[PBE+D3(BJ)] GeS2, neutral Vac_Ge in a sheet, periodic cell with 36 atoms: ionization potential = 5.84 eV
[r²SCAN+rVV10] Ga6Se5Te (Cm, no. 8), neutral Vac_Ga (site 6 of 6), periodic cell with 36 atoms: calculated widest gap near the Fermi level = 1.137 eV, calculated gap between filled and empty levels = 0.000 eV
[PBE+D3(BJ)] 6H-CdI2 (P3m1, no. 156): energy of formation = -0.88 eV per atom [expt.: CdI2 (phase not stated): formation enthalpy -48.83 kcal/mol (from solid iodine)]
[PBE+D3(BJ)] ordered Sn0.5Ge0.5S2 (I4_1/a, no. 88), two-dimensional structure, 2 ML: ionization potential = 5.81 eV
[r²SCAN] SnSi3 (P3m1), (11-20) surface, 4.0 Å film, hydrogen-capped: electron affinity = 2.64 eV
[GGA-PBEsol] YNbO4 (P2/c), neutral Y interstitial, 24-atom cell: calculated widest gap near the Fermi level = 2.635 eV, calculated gap between filled and empty levels = 0.101 eV [expt.: undoped YNbO4 (C2/c): optical gap 4.3 eV (luminescence excitation spectrum)]
[MACE-MPA-0 (machine-learned potential)] Ge3N4 (I-43d, no. 220): energy of formation = -0.03 eV per atom [expt.: Ge3N4 (phase not stated): formation enthalpy -15.1 kcal/mol, or -0.0935 eV/atom (298 K)]
[GGA-PBEsol] ZrTiSe4, Al substituting for Ti in a sheet, under +0.5% of biaxial strain in its plane, 16.7% Al: work function = 5.67 eV
[PBE+D3(BJ)] Pb2BrI3 (P3m1), neutral Br-on-Pb antisite (next to 3 Br and 3 I), 24-atom cell, from the pure elements: defect formation energy = 2.65 eV
[HSEsol] ordered Al0.25Ga0.75N(010) surface (Cm, no. 8), 4.7 Å thick layer: ionization potential = 6.34 eV
[GGA-PBE] ordered In0.5Ga0.5Bi (P3m1, no. 156): density of states within about 0.2 eV of the Fermi level = 0.073 states/eV per atom
[GGA-PBEsol] Mg2SO (P4/mmm), under +0.5% of biaxial strain in the (001) plane: lattice constant a = 3.418 Å, lattice constant c = 4.744 Å
[r²SCAN+D3(BJ)] InGaSe2 (R3m), sheet, 2 layers: cleavage energy = 0.27 J/m²
[MACE-MPA-0+D3(BJ) (machine-learned potential)] ordered Sn0.5Si0.5O2(010) surface (Pc, no. 7), 5.3 Å thick layer: surface energy = 0.68 J/m²
[r²SCAN] GePdPt3Si3 (Pm, no. 6), neutral Vac_Pt (next to 1 Ge, 2 Pd, 2 Pt and 5 Si), 32-site supercell, all Δμ = 0 relative to the elemental phases: defect formation energy = 2.28 eV
[GGA-PBEsol] N2OTi2 (Cmc2_1, no. 36): volume = 16.3 Å³ per atom